Relaxed structures from a DFT study of the reaction O-SiHCl2* + OH → O-SiCl2(OH)* + H (ligand's substitution by a radical; following O-H* + SiHCl3 → O-SiHCl2* + HCl; the grafted Si is bonded to one O of the surface) on α-cristobalite SiO2(101) with 4.9 single silanols per nm²

They can include metastable forms, forms that only their symmetry keeps from distorting, and reference structures, such as a clean host or a free molecule. Many lattices were held, and may come from another functional. Learned potentials proposed many of the starting structures, and made any amorphous part.

A slab (2 Cl, 17 H, 65 O and 33 Si atoms, net moment 1 μB), relaxed in r2SCAN+rVV10 with the first 40 atoms held:
117
Lattice="12.8567 0 0 -2.0524 12.6918 0 0 0 27.5" pbc="T T F"
H 7.08 2.814 6
H 3.353 5.987 6
H -0.375 9.16 6
H 8.755 12.333 6
H 1.73 0.184 6.474
H 10.859 3.357 6.474
H 7.132 6.53 6.474
H 3.405 9.703 6.474
O 5.86 1.102 7.332
O 2.133 4.275 7.332
O 11.262 7.448 7.332
O 7.535 10.621 7.332
Si 6.589 2.542 7.355
Si 2.862 5.715 7.355
Si -0.866 8.888 7.355
Si 8.264 12.061 7.355
Si 2.254 0.294 7.843
O 9.266 0.518 7.774
Si 11.383 3.467 7.843
O 5.539 3.691 7.774
Si 7.656 6.64 7.843
O 1.812 6.864 7.774
Si 3.929 9.813 7.843
O 10.942 10.037 7.774
O 0 2.816 7.898
O 9.129 5.989 7.898
O 5.402 9.162 7.898
O 1.675 12.335 7.898
Si 5.232 0.017 8.345
O 2.383 1.84 8.29
Si 1.505 3.19 8.345
O 11.512 5.013 8.29
Si 10.634 6.363 8.345
O 7.785 8.186 8.29
Si 6.907 9.536 8.345
O 4.058 11.358 8.29
O 7.806 2.577 8.414
O 4.078 5.75 8.414
O 0.351 8.923 8.414
O 9.48 12.096 8.414
Si 9.109 1.722 8.849
O 10.41 2.677 8.867
Si 5.378 4.892 8.855
O 6.68 5.848 8.866
Si 1.648 8.065 8.854
O 2.954 9.019 8.869
Si 10.778 11.238 8.851
O -0.773 12.19 8.868
O 5.247 0.634 9.839
O 1.54 3.838 9.821
O 10.669 7.015 9.819
O 6.918 10.157 9.837
O 1.423 7.496 10.349
O 10.547 10.663 10.341
O 8.941 1.153 10.353
O 5.199 4.308 10.352
O 0.133 2.137 11.231
O 9.193 5.356 11.212
Si 4.602 0.401 11.298
Si 0.882 3.573 11.263
Si 9.993 6.765 11.255
O 5.472 8.532 11.317
Si 6.28 9.932 11.301
O 1.759 11.68 11.306
O 3.595 1.615 11.641
O -0.166 4.755 11.601
O 8.981 7.973 11.596
O 5.289 11.167 11.637
Si 9.447 1.392 11.873
Si 5.683 4.529 11.885
Si 1.924 7.664 11.88
Si 11.072 10.844 11.862
O 3.395 7.03 12.047
O -0.32 10.19 12.015
O 10.908 0.764 12.132
O 7.157 3.914 12.132
O 9.562 2.958 12.243
O 5.796 6.095 12.251
O 2.045 9.22 12.308
O -1.634 12.405 12.256
O 5.783 0.432 12.408
Si 12.466 1.103 12.372
O 2.04 3.615 12.39
Si 8.699 4.318 12.36
O 11.15 6.759 12.386
Si 4.916 7.445 12.392
O 7.453 9.95 12.415
Si 1.202 10.596 12.377
Si -0.395 5.883 12.744
Si 5.084 12.316 12.749
O 8.389 0.637 12.837
Si 3.362 2.76 12.767
O 4.642 3.744 12.843
O 0.886 6.867 12.837
Si 8.771 9.077 12.765
O 10.038 10.083 12.844
O -0.156 1.783 13.836
O 8.924 5.011 13.821
O 1.351 11.301 13.834
O 4.967 8.041 13.894
H 9.837 4.989 14.149
H 0.756 1.748 14.166
O 2.984 2.088 14.2
O -0.762 5.162 14.159
O 8.492 8.347 14.188
O 4.934 11.61 14.2
H -0.38 4.292 14.325
H 8.701 7.408 14.259
H 5.819 8.252 14.296
H 3.551 1.384 14.537
H 1.607 10.754 14.585
Si 4.518 11.747 15.74
Cl 5.542 0.805 16
H 6.534 9.095 16.026
Cl 3.316 10.205 16.283
H 6.596 12.138 16.462
O 5.789 11.69 16.731

A slab (2 Cl, 16 H, 65 O and 33 Si atoms), relaxed in r2SCAN+rVV10 with the first 40 atoms held:
116
Lattice="12.8567 0 0 -2.0524 12.6918 0 0 0 27.5" pbc="T T F"
H 7.08 2.814 6
H 3.353 5.987 6
H -0.375 9.16 6
H 8.755 12.333 6
H 1.73 0.184 6.474
H 10.859 3.357 6.474
H 7.132 6.53 6.474
H 3.405 9.703 6.474
O 5.86 1.102 7.332
O 2.133 4.275 7.332
O 11.262 7.448 7.332
O 7.535 10.621 7.332
Si 6.589 2.542 7.355
Si 2.862 5.715 7.355
Si -0.866 8.888 7.355
Si 8.264 12.061 7.355
Si 2.254 0.294 7.843
O 9.266 0.518 7.774
Si 11.383 3.467 7.843
O 5.539 3.691 7.774
Si 7.656 6.64 7.843
O 1.812 6.864 7.774
Si 3.929 9.813 7.843
O 10.942 10.037 7.774
O 0 2.816 7.898
O 9.129 5.989 7.898
O 5.402 9.162 7.898
O 1.675 12.335 7.898
Si 5.232 0.017 8.345
O 2.383 1.84 8.29
Si 1.505 3.19 8.345
O 11.512 5.013 8.29
Si 10.634 6.363 8.345
O 7.785 8.186 8.29
Si 6.907 9.536 8.345
O 4.058 11.358 8.29
O 7.806 2.577 8.414
O 4.078 5.75 8.414
O 0.351 8.923 8.414
O 9.48 12.096 8.414
Si 9.11 1.722 8.847
O 10.409 2.679 8.864
Si 5.378 4.892 8.854
O 6.679 5.85 8.865
Si 1.648 8.065 8.851
O 2.955 9.017 8.869
Si 10.776 11.237 8.853
O -0.773 12.188 8.867
O 5.258 0.623 9.844
O 1.544 3.836 9.822
O 10.673 7.019 9.816
O 6.907 10.16 9.835
O 8.943 1.149 10.346
O 1.434 7.48 10.343
O 10.533 10.666 10.343
O 5.195 4.314 10.353
O 0.153 2.12 11.229
O 9.19 5.359 11.194
Si 4.609 0.385 11.302
Si 0.893 3.56 11.267
Si 9.994 6.763 11.25
O 5.468 8.538 11.324
Si 6.277 9.944 11.302
O 1.755 11.672 11.301
O 3.604 1.606 11.631
O -0.158 4.74 11.607
O 8.981 7.969 11.593
O 5.286 11.171 11.654
Si 9.454 1.397 11.863
Si 5.687 4.518 11.885
Si 1.917 7.661 11.876
Si 11.066 10.832 11.864
O -0.323 10.179 11.984
O 10.913 0.762 12.114
O 7.164 3.914 12.118
O 3.393 7.037 12.078
O 9.58 2.966 12.219
Si 8.708 4.318 12.345
O 5.796 6.089 12.26
O 2.049 9.217 12.289
O -1.638 12.389 12.271
O 5.773 0.411 12.431
Si 12.469 1.094 12.372
O 2.056 3.605 12.392
O 11.152 6.747 12.381
Si 4.921 7.437 12.379
O 7.456 9.957 12.405
Si 1.19 10.589 12.372
Si -0.395 5.871 12.744
O 8.385 0.664 12.82
Si 3.372 2.74 12.767
O 4.649 3.733 12.845
O 0.882 6.862 12.831
Si 8.761 9.071 12.763
O 10.044 10.054 12.849
Si 5.096 12.326 12.772
O -0.162 1.791 13.828
O 8.932 5.015 13.803
O 5.014 8.045 13.899
O 1.313 11.234 13.853
H 0.737 1.731 14.185
O 3.01 2.052 14.196
H 9.833 4.96 14.155
O -0.758 5.157 14.162
O 8.411 8.329 14.167
O 5.003 11.661 14.235
H -0.389 4.28 14.326
H 8.737 7.43 14.289
H 5.902 8.151 14.272
H 3.499 1.267 14.468
H 1.808 10.689 14.491
H 3.73 9.08 14.781
O 3.322 9.839 15.245
Si 4.373 11.034 15.565
Cl 3.317 12.453 16.556
Cl 5.905 10.351 16.7

A slab (2 Cl, 16 H, 65 O and 33 Si atoms), relaxed in r2SCAN+rVV10 with the first 40 atoms held:
116
Lattice="12.8567 0 0 -2.0524 12.6918 0 0 0 27.5" pbc="T T F"
H 7.08 2.814 6
H 3.353 5.987 6
H -0.375 9.16 6
H 8.755 12.333 6
H 1.73 0.184 6.474
H 10.859 3.357 6.474
H 7.132 6.53 6.474
H 3.405 9.703 6.474
O 5.86 1.102 7.332
O 2.133 4.275 7.332
O 11.262 7.448 7.332
O 7.535 10.621 7.332
Si 6.589 2.542 7.355
Si 2.862 5.715 7.355
Si -0.866 8.888 7.355
Si 8.264 12.061 7.355
Si 2.254 0.294 7.843
O 9.266 0.518 7.774
Si 11.383 3.467 7.843
O 5.539 3.691 7.774
Si 7.656 6.64 7.843
O 1.812 6.864 7.774
Si 3.929 9.813 7.843
O 10.942 10.037 7.774
O 0 2.816 7.898
O 9.129 5.989 7.898
O 5.402 9.162 7.898
O 1.675 12.335 7.898
Si 5.232 0.017 8.345
O 2.383 1.84 8.29
Si 1.505 3.19 8.345
O 11.512 5.013 8.29
Si 10.634 6.363 8.345
O 7.785 8.186 8.29
Si 6.907 9.536 8.345
O 4.058 11.358 8.29
O 7.806 2.577 8.414
O 4.078 5.75 8.414
O 0.351 8.923 8.414
O 9.48 12.096 8.414
Si 9.111 1.724 8.846
Si 10.779 11.238 8.849
O 10.41 2.68 8.863
Si 5.377 4.892 8.858
O 6.679 5.85 8.865
Si 1.643 8.063 8.85
O 2.954 9.012 8.871
O -0.772 12.189 8.868
O 1.55 3.837 9.819
O 10.668 7.028 9.814
O 5.282 0.612 9.851
O 6.91 10.125 9.85
O 8.957 1.154 10.346
O 1.361 7.488 10.33
O 10.554 10.666 10.342
O 5.2 4.312 10.357
O 0.168 2.103 11.213
O 9.214 5.352 11.192
Si 4.652 0.351 11.313
Si 0.907 3.543 11.263
Si 10.021 6.752 11.259
Si 6.308 9.919 11.332
O 1.826 11.621 11.294
O 5.516 8.519 11.437
O 3.622 1.549 11.648
O -0.152 4.706 11.619
O 9.005 7.947 11.646
O 5.328 11.159 11.667
Si 1.931 7.606 11.839
Si -1.737 10.839 11.848
Si 9.474 1.403 11.86
Si 5.692 4.51 11.892
O 3.4 6.951 11.865
O -0.277 10.172 11.968
O 10.93 0.755 12.11
O 7.178 3.908 12.105
O 9.602 2.97 12.224
Si 8.716 4.316 12.342
O 5.783 6.066 12.303
O 2.072 9.154 12.299
O -1.6 12.393 12.264
Si 12.487 1.088 12.364
O 2.077 3.572 12.379
O 11.19 6.737 12.374
Si 4.858 7.394 12.415
O 7.521 9.979 12.409
Si 1.249 10.54 12.351
O 5.797 0.363 12.464
O 8.396 0.68 12.813
Si 3.388 2.705 12.762
O 4.671 3.684 12.84
Si -0.37 5.845 12.751
O 0.925 6.81 12.831
Si 8.828 9.097 12.765
O 10.112 10.065 12.849
Si 5.139 12.306 12.789
O -0.145 1.784 13.821
O 8.928 5.026 13.797
O 1.387 11.244 13.816
O 4.66 7.892 13.922
H 0.762 1.75 14.162
O 3.01 2.022 14.193
H 9.829 4.98 14.152
O -0.751 5.145 14.171
O 8.556 8.421 14.233
H -0.396 4.263 14.338
H 8.635 7.46 14.3
O 5.088 11.633 14.264
H 3.466 1.204 14.423
H 5.281 8.454 14.424
H 1.503 10.668 14.576
H 7.197 9.167 15.058
O 6.309 9.502 15.313
Si 6.049 11.096 15.446
Cl 7.842 12.052 15.437
Cl 5.072 11.437 17.185

A slab (2 Cl, 16 H, 65 O and 33 Si atoms), relaxed in r2SCAN+rVV10 with the first 40 atoms held:
116
Lattice="12.8567 0 0 -2.0524 12.6918 0 0 0 27.5" pbc="T T F"
H 7.08 2.814 6
H 3.353 5.987 6
H -0.375 9.16 6
H 8.755 12.333 6
H 1.73 0.184 6.474
H 10.859 3.357 6.474
H 7.132 6.53 6.474
H 3.405 9.703 6.474
O 5.86 1.102 7.332
O 2.133 4.275 7.332
O 11.262 7.448 7.332
O 7.535 10.621 7.332
Si 6.589 2.542 7.355
Si 2.862 5.715 7.355
Si -0.866 8.888 7.355
Si 8.264 12.061 7.355
Si 2.254 0.294 7.843
O 9.266 0.518 7.774
Si 11.383 3.467 7.843
O 5.539 3.691 7.774
Si 7.656 6.64 7.843
O 1.812 6.864 7.774
Si 3.929 9.813 7.843
O 10.942 10.037 7.774
O 0 2.816 7.898
O 9.129 5.989 7.898
O 5.402 9.162 7.898
O 1.675 12.335 7.898
Si 5.232 0.017 8.345
O 2.383 1.84 8.29
Si 1.505 3.19 8.345
O 11.512 5.013 8.29
Si 10.634 6.363 8.345
O 7.785 8.186 8.29
Si 6.907 9.536 8.345
O 4.058 11.358 8.29
O 7.806 2.577 8.414
O 4.078 5.75 8.414
O 0.351 8.923 8.414
O 9.48 12.096 8.414
Si 9.109 1.722 8.85
O 10.409 2.678 8.865
Si 5.378 4.891 8.853
O 6.679 5.849 8.865
Si 1.65 8.066 8.855
O 2.954 9.021 8.868
Si 10.776 11.237 8.851
O -0.773 12.189 8.868
O 5.246 0.639 9.836
O 1.535 3.837 9.82
O 10.671 7.018 9.817
O 6.914 10.167 9.831
O 5.195 4.297 10.345
O 10.539 10.66 10.339
O 8.942 1.152 10.354
O 1.449 7.498 10.355
O 0.125 2.142 11.239
O 9.196 5.356 11.204
Si 4.594 0.41 11.293
Si 0.876 3.578 11.264
Si 9.991 6.767 11.252
O 5.464 8.541 11.301
Si 6.271 9.942 11.293
O 1.745 11.692 11.293
O 3.589 1.628 11.632
O -0.166 4.765 11.599
O 8.974 7.97 11.592
O 5.279 11.174 11.633
Si 9.441 1.394 11.876
Si 5.682 4.526 11.875
Si 1.932 7.681 11.892
Si 11.063 10.84 11.86
O -0.326 10.19 12.005
O 10.901 0.765 12.144
O 7.157 3.915 12.122
O 3.403 7.062 12.107
O 9.562 2.961 12.241
O 5.8 6.096 12.218
O 2.042 9.241 12.309
O -1.646 12.401 12.252
O 5.771 0.436 12.407
Si 12.46 1.103 12.377
O 2.038 3.624 12.389
Si 8.698 4.321 12.353
O 11.147 6.766 12.384
Si 4.941 7.455 12.395
O 7.449 9.963 12.4
Si 1.19 10.612 12.369
Si -0.394 5.894 12.741
Si 5.073 12.32 12.748
O 8.377 0.644 12.836
Si 3.358 2.768 12.764
O 4.64 3.751 12.841
O 0.883 6.882 12.835
Si 8.756 9.079 12.755
O 10.035 10.068 12.844
O -0.152 1.777 13.841
O 8.922 5.022 13.811
O 1.328 11.327 13.821
O 5.093 8.045 13.894
H 9.83 4.985 14.148
H 0.762 1.743 14.166
O 2.981 2.094 14.195
O -0.76 5.178 14.16
H 5.987 8.191 14.23
O 8.429 8.347 14.17
O 4.919 11.613 14.197
H -0.361 4.319 14.34
H 8.703 7.427 14.268
H 3.554 1.397 14.538
H 1.589 10.789 14.578
Si 4.488 11.721 15.735
Cl 5.545 0.795 16.015
Cl 3.246 10.196 16.239
H 6.552 12.073 16.513
O 5.743 11.606 16.739
